formula  symmetry  system  functional  remark  result  measured
orthorhombic Ni2TaTiSi2  Amm2, orthorhombic  neutral Ti monovacancy, 24-atom cell, from the pure elements  rev-vdW-DF2  doubtful: it includes the strain energy of another functional's geometry  formation energy 2.8 eV  -
Co2AlGe  P4/mmm  In substituting for Ge, 1 in 8  DFT-LDA  doubtful: the cells may be in different spin or electronic states, so their differences needn't come from the stated change  density of states within about 0.4 eV of the Fermi level 0.656 states/eV per atom  -
monoclinic dinickel diphosphate(110) surface  C2/m, monoclinic  14.9 Å film  DFT (PBEsol)  not the ground state  magnetic moment 0.4 μB/atom  -
Ga4Al3As7  R3  neutral Ga vacancy (site 1 of 2), 56-atom cell, from the pure elements  SevenNet-0 (machine-learned potential)  -  formation energy 2.0 eV  -
trigonal Ti2NbC3  P-3m1, trigonal  neutral Ti monovacancy, 24-atom cell, from the pure elements  PET-OMAD-S (machine-learned potential)  -  formation energy 8.1 eV  -
monoclinic Au2Sr2Sb  C2/m, monoclinic  neutral Sb on the Au site, 30-atom cell  HSE06 hybrid DFT  -  density of states within about 0.4 eV of the Fermi level 0.319 states/eV per atom  -
tetragonal ZnAgSc4  P4/mmm, tetragonal  Al-on-Zn substitution, 1 in 4  DFT-LDA  -  density of states within about 0.4 eV of the Fermi level 1.382 states/eV per atom  -
orthorhombic Hg4Cd3MgTe8  Pmm2, orthorhombic  neutral Hg on the Cd site (site 1 of 3), 32-atom cell  r2SCAN meta-GGA  -  mean outward shift of the defect site's first shell of neighbours 0.009 Å; largest shift of a host atom 0.012 Å  -
hexagonal NiTiSc  P-62m, hexagonal  Nb-on-Sc substitution, 1 in 9  SCAN+rVV10  doubtful: it includes the strain energy of another functional's geometry  substitution energy 0.9 eV  -
Fe3Ge  Pm-3m  Cd substituting for Ge, 1 in 8  HSE06 hybrid DFT  -  density of states within about 0.4 eV of the Fermi level 0.328 states/eV per atom; spin polarisation near the Fermi level -20.20 %; net spin moment of the cell 65.28 μB; largest spin moment on one atom 2.917 μB  -
rhombohedral AgPd4  R-3m, rhombohedral  neutral Ag monovacancy, 35-atom cell  PBEsol+DMFT  -  largest lasting moment of a d shell in the paramagnet 0.146 μB; largest instantaneous moment of a d shell 0.721 μB  -
orthorhombic Zn3Ir3Mg2  Amm2, orthorhombic  Ag-on-Ir substitution (site 2 of 2), 1 in 9  r2SCAN meta-GGA  -  lattice constant a 2.883 Å; lattice constant b 11.88 Å; lattice constant c 7.018 Å; mean distance from the doped site to its 12 nearest neighbours 2.811 Å; change in volume per atom 1.133 %  -
cubic Al2Rh  Fm-3m, cubic  -  rSCAN  -  volume 16 Å³/atom  -
Sn5Ge7  P2  neutral Ge vacancy (site 1 of 4), 24-atom cell  HSE06 hybrid DFT  -  density of states within about 0.4 eV of the Fermi level 0.211 states/eV per atom  -
rock-salt KBr  Fm-3m  (001) surface, 9.8 Å film  WC  -  electron affinity 1.5 eV  KBr (Fm-3m): electron affinity = 0.5 eV (single crystal, from Ag vacuum threshold minus Ag contact barrier, internal photoemission threshold)
TiNbMo  P3m1  (11-20) surface, 4.5 Å film  HSE03+SOC  -  calculated band gap 0.0 eV  -